At the vdW-DF3-opt2 level, In3Se7W2 (P-6) shows a volumetric mass density of 6.86 g/cm³ and an energy above the convex hull of competing phases of 32 meV/atom.
According to r2SCAN meta-GGA, NiPt3W2 (Pmmn) has a volumetric mass density of 19.38 g/cm³, an energy above the convex hull of competing phases of 27 meV/atom, an E_coh of 6.53 eV atom⁻¹ and a DOS at E_F of 0.54 per eV per atom.
According to r2SCAN meta-GGA, Cd4SeS3 (I-42m) has a volumetric mass density of 4.95 g/cm³, an energy above the convex hull of competing phases of 5 meV/atom and an E_coh of 2.75 eV atom⁻¹.
At the r2SCAN meta-GGA level, C2SbTlZr3 (P3m1) shows a volumetric mass density of 8.12 g/cm³, an energy above the convex hull of competing phases of 79 meV/atom and a DOS at E_F of 0.33 per eV per atom.
At the r²SCAN+rVV10 level, Cr3GaTe8 (P-3m1) shows a volumetric mass density of 6.55 g/cm³, an energy above the convex hull of competing phases of 77 meV/atom, an E_coh of 3.15 eV atom⁻¹ and a DOS at E_F of 0.43 per eV per atom.
At the r2SCAN meta-GGA level, Sc5In7Sn8 (I4/m) shows a volumetric mass density of 7.01 g/cm³, an E_coh of 3.47 eV atom⁻¹ and a DOS at E_F of 0.375 per eV per atom.
At the r2SCAN meta-GGA level, Na2FeS3 (P21) shows a volumetric mass density of 2.52 g/cm³ and an E_coh of 3.44 eV atom⁻¹.
At the r²SCAN+rVV10 level, Al4As7In4Sb (P2221) shows a volumetric mass density of 4.85 g/cm³, an energy above the convex hull of competing phases of 25 meV/atom and an E_coh of 3.55 eV atom⁻¹.
At the r2SCAN meta-GGA level, CaPdTl2 (Cmcm) shows a volumetric mass density of 9.59 g/cm³, an energy above the convex hull of competing phases of -8 meV/atom, an E_coh of 3.06 eV atom⁻¹ and a DOS at E_F of 0.46 per eV per atom.
According to r2SCAN meta-GGA, Co3IrMn2Si2 (P-4m2) has a volumetric mass density of 9.55 g/cm³, an energy above the convex hull of competing phases of 8 meV/atom, an E_coh of 5.16 eV atom⁻¹ and a DOS at E_F of 0.25 per eV per atom.
At the r2SCAN meta-GGA level, CoFe3N (Pm-3m) shows a volumetric mass density of 7.45 g/cm³, an energy above the convex hull of competing phases of 137 meV/atom, an E_coh of 4.72 eV atom⁻¹ and a DOS at E_F of 0.96 per eV per atom.
At the r²SCAN+rVV10 level, SrAl12Sb6Se10 (I-43m) shows a volumetric mass density of 3.91 g/cm³, an energy above the convex hull of competing phases of 47 meV/atom and an E_coh of 3.88 eV atom⁻¹.
At the r²SCAN+rVV10 level, Cl4Cs3Mg4NaTe4 (P-43m) shows a volumetric mass density of 3.38 g/cm³ and an E_coh of 3.24 eV atom⁻¹.
At the r2SCAN meta-GGA level, Al2OZr6 (Fm-3m) shows a volumetric mass density of 5.92 g/cm³, an E_coh of 5.78 eV atom⁻¹ and a DOS at E_F of 0.16 per eV per atom.
At the r2SCAN meta-GGA level, BaCaO4Si (Pnma) shows a volumetric mass density of 4.59 g/cm³, an energy above the convex hull of competing phases of 33 meV/atom and an E_coh of 6.15 eV atom⁻¹.
According to r2SCAN meta-GGA, MnN (P4/mmm) has a volumetric mass density of 5.58 g/cm³, an energy above the convex hull of competing phases of 111 meV/atom, an E_coh of 4.49 eV atom⁻¹ and a DOS at E_F of 0.31 per eV per atom.